Pd3Ni2 in C2/c by r2SCAN (remark: doubtful) => DOS within ~0.2 eV of E$_{F}$ 0.889 states/eV per atom
Cu2SnTe3 in Imm2, (010) surface, 6.4 Å film by MS-B86bl => DOS within ~0.2 eV of E$_{F}$ 0.095 states/eV per atom
Ni$_{6}$AuZn$_{5}$ in P2/m, (001) slab, 18.7 Å film by r2SCAN => DOS within ~0.2 eV of E$_{F}$ 0.421 states/eV per atom
La6RhCo2 in P-31m, (11-20) surface, 10.4 Å film by r2SCAN => DOS within ~0.2 eV of E$_{F}$ 0.857 states/eV per atom
Sc$_{2}$BiO$_{2}$ in I4/mmm, (101) slab, 10.5 Å film by r2SCAN (remark: doubtful) => DOS within ~0.2 eV of E$_{F}$ 0.098 states/eV per atom
Ti$_{4}$Mo in P2$_{1}$/m by BEEF-vdW => DOS within ~0.2 eV of E$_{F}$ 1.382 states/eV per atom
GaAlAsSb in Cm, (010) slab, 5.3 Å film by HSE06 => DOS within ~0.2 eV of E$_{F}$ 0.259 states/eV per atom
NbAu$_{2}$Ag, (110)-cut slab, about 8 Å thick, with Zn for the outermost Ag by PBEsol (remark: doubtful) => DOS within ~0.2 eV of E$_{F}$ 0.837 states/eV per atom
Y$_{3}$Rh$_{2}$Au$_{3}$, (10$\bar{1}$0)-cut slab, about 12 Å thick (on the ordered crystal's own axes), with Co for the outermost Rh by HISS => DOS within ~0.2 eV of E$_{F}$ 0.421 states/eV per atom
Sc2Pt2Ga in Immm, (100) surface, 4.2 Å film by r2SCAN => DOS within ~0.2 eV of E$_{F}$ 0.748 states/eV per atom
In2AlPAs2 in P-3m1, (10-10) surface, 10.0 Å film by PBEsol => DOS within ~0.2 eV of E$_{F}$ 0.325 states/eV per atom
Pt2B, (010) film, about 8 Å thick, with Pd for the outermost Pt by HSE06 (remark: doubtful) => DOS within ~0.2 eV of E$_{F}$ 0.248 states/eV per atom
In$_{4}$PAs$_{3}$ in R$\bar{3}$m, (11$\bar{2}$0) slab, 7.9 Å film by LDA => DOS within ~0.2 eV of E$_{F}$ 0.435 states/eV per atom
Nb$_{3}$IrPt$_{2}$ in P4/mmm, (110) slab, 7.9 Å film by PBEsol => DOS within ~0.2 eV of E$_{F}$ 1.096 states/eV per atom
Ir$_{2}$Pt in P$\bar{3}$m1, (0001) slab, 6.7 Å film by r2SCAN => DOS within ~0.2 eV of E$_{F}$ 1.558 states/eV per atom
ZrNi2Sn in Fm-3m, (110) surface, 11.0 Å film by BEEF-vdW => DOS within ~0.2 eV of E$_{F}$ 0.804 states/eV per atom
ScZr2Co in Pnma, (100) surface, 15.4 Å film by PBEsol => DOS within ~0.2 eV of E$_{F}$ 1.254 states/eV per atom
Fe$_{4}$Ni in R$\bar{3}$m by r2SCAN-L => DOS within ~0.2 eV of E$_{F}$ 0.994 states/eV per atom, spin polarisation near the Fermi level -71.08 %, highest spin moment of any atom 2.713 μ_B
FeCo4 in I4/m, (110) surface, 13.2 Å film by PBEsol => DOS within ~0.2 eV of E$_{F}$ 1.152 states/eV per atom, spin polarisation near the Fermi level -73.28 %, highest spin moment of any atom 2.663 μ_B
ZrTiSi in I4/mmm by r2SCAN+SOC => DOS within ~0.2 eV of E$_{F}$ 0.904 states/eV per atom
ZrPt$_{2}$Si$_{2}$ in P4/nmm, (100) slab, 3.9 Å film by HSE06 (remark: doubtful) => DOS within ~0.2 eV of E$_{F}$ 0.519 states/eV per atom
Pd2PtSn2 in Cmc21, (100) surface, 8.6 Å film by PBEsol => DOS within ~0.2 eV of E$_{F}$ 0.502 states/eV per atom
La$_{6}$Te$_{3}$SeS$_{2}$ in C2/m, (010) slab, 19.3 Å film by vdW-DF => DOS within ~0.2 eV of E$_{F}$ 0.638 states/eV per atom
WAlO$_{4}$ in Cmmm, (010) slab, 13.3 Å film by r2SCAN => DOS within ~0.2 eV of E$_{F}$ 0.311 states/eV per atom
WIr, (110)-cut slab, about 8 Å thick ({100} on the underlying cubic axes), with Ni for the outermost Ir by r2SCAN => DOS within ~0.2 eV of E$_{F}$ 0.672 states/eV per atom
Zr$_{3}$Cr$_{2}$N$_{5}$ in C2/m, (100) slab, 17.5 Å film by HSE12s => DOS within ~0.2 eV of E$_{F}$ 0.169 states/eV per atom, spin polarisation near the Fermi level -32.66 %, highest spin moment of any atom 3.079 μ_B
Sc$_{6}$As$_{5}$Se in C2/m, (010) slab, 17.2 Å film by LDA => DOS within ~0.2 eV of E$_{F}$ 0.311 states/eV per atom
LaScP in I4/mmm, (100) slab, 4.2 Å film by r2SCAN+SOC => DOS within ~0.2 eV of E$_{F}$ 1.419 states/eV per atom
TiAl$_{5}$ in C2/m by r2SCAN-L => DOS within ~0.2 eV of E$_{F}$ 0.676 states/eV per atom
HfPd$_{2}$Cu in I4/mmm, (100) slab, 5.9 Å film by r2SCAN => DOS within ~0.2 eV of E$_{F}$ 0.979 states/eV per atom
La4Cu2O in I4/mmm, (100) surface, 7.4 Å film by PBEsol => DOS within ~0.2 eV of E$_{F}$ 1.400 states/eV per atom
SrCa$_{2}$Pd$_{2}$ in P4/mbm, (100) slab, 15.8 Å film by r2SCAN+SOC => DOS within ~0.2 eV of E$_{F}$ 0.326 states/eV per atom